First-principles data

| Crystal | Space group | System | Theory | Remark | Result |
|---|---|---|---|---|---|
| Sr3CoIrO6(11-20) | R-3c | terminated by 2 Sr, with 2 O beneath | DFT-r2SCAN | - | Co magnetic moment (topmost sites, within atomic spheres) 2.65 μ_B; Ir magnetic moment (topmost sites, within atomic spheres) 0.42 μ_B |
| TlTaS3(101) | Pnma | S-terminated, with Tl beneath, from the bulk band edges | DFT-r2SCAN | - | E_vac − E_VBM 5.77 eV |
| MnPtTeO6(0001) | P-31c | terminated by a half-occupied layer of Mn, with 3 O beneath, from the bulk band edges | DFT-HSE06 | - | EA 3.75 eV |
| Sr3Sc2O6 | I4/mmm | strontium-site vacancy, 4e site at (0, 0, 0.18), most favorable growth conditions for the defect | r2SCAN with HSE06 band edges | further charges may be stable | ΔH_f (E_F = E_VBM + E_g/2) 0.41 eV |
| GdAgSi | P-62m | (10-10) surface, ending in GdAgSi over Ag | DFT-r2SCAN | - | workfunction 3.39 eV |
| BiGaTeO6 | P312 | Te on Ga's site, in the growth that favours it most | r2SCAN with HSE06 band edges | further charges may be stable | ΔH_f (E_F = E_VBM + E_g/2) 1.80 eV |
| Tl3BSe3 | P21/m | fluorine atom occupying a selenium lattice site, crystallographic site 4f, (x, y, z) = (0.25, 0.58, 0.17) | DFT-HSE06 | - | (1+/0) CTL above the VBM 1.23 eV; (1+/0) CTL below the CBM 0.00 eV |
| Ti8CN7 | Fm-3m | single aluminum impurity atom | DFT-r2SCAN | it replaces Ti | solution energy at the solubility limit 1.01 eV; solute relaxation volume -1.9 Å³ per solute atom |